First-principles data

[r2SCAN] tetragonal VGa₂Al (I-4m2, No. 119): imaginary dielectric function ε2 (interband only) at 0.5 eV = 14, imaginary dielectric function ε2 (interband only) at 0.75 eV = 15, imaginary dielectric function ε2 (interband only) at 1 eV = 15, imaginary dielectric function ε2 (interband only) at 1.25 eV = 16, imaginary dielectric function ε2 (interband only) at 1.5 eV = 20, imaginary dielectric function ε2 (interband only) at 2 eV = 22
[r2SCAN] cubic LuNi₄Cd (F-43m, No. 216): imaginary dielectric function ε2 (interband only) at 3 eV = 9.1, imaginary dielectric function ε2 (interband only) at 5 eV = 7.3
[r2SCAN] orthorhombic CaThB₈ (Cmmm, No. 65): imaginary dielectric function ε2 (interband only) at 0.5 eV = 38, imaginary dielectric function ε2 (interband only) at 0.75 eV = 26, imaginary dielectric function ε2 (interband only) at 1 eV = 15, imaginary dielectric function ε2 (interband only) at 1.25 eV = 11, imaginary dielectric function ε2 (interband only) at 1.5 eV = 9.8, imaginary dielectric function ε2 (interband only) at 2 eV = 8.6
[r2SCAN] tetragonal Na₄MgIn₃ (P-4m2, No. 115): imaginary dielectric function ε2 (interband only) at 0.5 eV = 24, imaginary dielectric function ε2 (interband only) at 0.75 eV = 23, imaginary dielectric function ε2 (interband only) at 1 eV = 16, imaginary dielectric function ε2 (interband only) at 1.25 eV = 14, imaginary dielectric function ε2 (interband only) at 1.5 eV = 25, imaginary dielectric function ε2 (interband only) at 2 eV = 32
[r2SCAN] Mn4Ir7Ge6 (Im-3m): imaginary dielectric function ε2 (interband only) at 3 eV = 19, imaginary dielectric function ε2 (interband only) at 5 eV = 8.8
[r2SCAN] YAg3Ti4O12 (Im-3): imaginary dielectric function ε2 (interband only) at 0.5 eV = 0.03, imaginary dielectric function ε2 (interband only) at 0.75 eV = 0.00, imaginary dielectric function ε2 (interband only) at 1 eV = 0.01, imaginary dielectric function ε2 (interband only) at 1.25 eV = 0.63, imaginary dielectric function ε2 (interband only) at 1.5 eV = 2.1, imaginary dielectric function ε2 (interband only) at 2 eV = 5.0
[r2SCAN] tetragonal Ca₂Ag₃InGe₄ (P-4m2, No. 115): imaginary dielectric function ε2 (interband only) at 3 eV = 16, imaginary dielectric function ε2 (interband only) at 5 eV = 5.5
[r²SCAN+rVV10] CaLa2YAs4 (P2/m): imaginary dielectric function ε2 (interband only) at 3 eV = 4.9, imaginary dielectric function ε2 (interband only) at 5 eV = 8.3
[r2SCAN] orthorhombic W₂MoB (Cmcm, No. 63): imaginary dielectric function ε2 (interband only) at 0.5 eV = 77, imaginary dielectric function ε2 (interband only) at 0.75 eV = 56, imaginary dielectric function ε2 (interband only) at 1 eV = 43, imaginary dielectric function ε2 (interband only) at 1.25 eV = 36, imaginary dielectric function ε2 (interband only) at 1.5 eV = 34, imaginary dielectric function ε2 (interband only) at 2 eV = 29
[r²SCAN+rVV10] monoclinic RbPdSe (C2/m, No. 12): imaginary dielectric function ε2 (interband only) at 0.5 eV = 0.62, imaginary dielectric function ε2 (interband only) at 0.75 eV = 0.69, imaginary dielectric function ε2 (interband only) at 1 eV = 2.5, imaginary dielectric function ε2 (interband only) at 1.25 eV = 1.4, imaginary dielectric function ε2 (interband only) at 1.5 eV = 0.75, imaginary dielectric function ε2 (interband only) at 2 eV = 2.0
[r2SCAN] tetragonal Y₄AgAl₃ (P4/mmm, No. 123): imaginary dielectric function ε2 (interband only) at 3 eV = 14, imaginary dielectric function ε2 (interband only) at 5 eV = 4.2
[r2SCAN] cubic Ba₄MgSb₃O₁₂ (Im-3m, No. 229): imaginary dielectric function ε2 (interband only) at 3 eV = 0.02, imaginary dielectric function ε2 (interband only) at 5 eV = 1.5
[r2SCAN] hexagonal YAgGa (P-6m2, No. 187): imaginary dielectric function ε2 (interband only) at 3 eV = 8.0, imaginary dielectric function ε2 (interband only) at 5 eV = 8.6
[r2SCAN] tetragonal YSc₄Ag₅ (P4/mmm, No. 123): imaginary dielectric function ε2 (interband only) at 0.5 eV = 81, imaginary dielectric function ε2 (interband only) at 0.75 eV = 29, imaginary dielectric function ε2 (interband only) at 1 eV = 11, imaginary dielectric function ε2 (interband only) at 1.25 eV = 7.9, imaginary dielectric function ε2 (interband only) at 1.5 eV = 7.7, imaginary dielectric function ε2 (interband only) at 2 eV = 6.6
[r2SCAN] LaPd2Sn2 (P21/m): imaginary dielectric function ε2 (interband only) at 0.5 eV = 68, imaginary dielectric function ε2 (interband only) at 0.75 eV = 37, imaginary dielectric function ε2 (interband only) at 1 eV = 24, imaginary dielectric function ε2 (interband only) at 1.25 eV = 19, imaginary dielectric function ε2 (interband only) at 1.5 eV = 16, imaginary dielectric function ε2 (interband only) at 2 eV = 13
[r2SCAN] rhombohedral Sc₄MgRh₂Zn (R-3m, No. 166): imaginary dielectric function ε2 (interband only) at 3 eV = 12, imaginary dielectric function ε2 (interband only) at 5 eV = 7.8